LiScN2O7 (C2); GGA-PBE; mean electron effective mass 1.28 electron masses
HgMg2SSe2 (Imm2); MACE-MPA-0 (machine-learned potential); volume 27.2 Å³ per atom
LuScAl2O6 (#146); GGA-PBEsol; volume 9.9 Å³ per atom
boron nitride (#216), +2% (001) biaxial strain, out-of-plane dimension fixed; GFN1-xTB (tight binding); energy relative to the unstrained cell 13.55 meV/atom; mean in-plane stress, positive in tension 17.68 GPa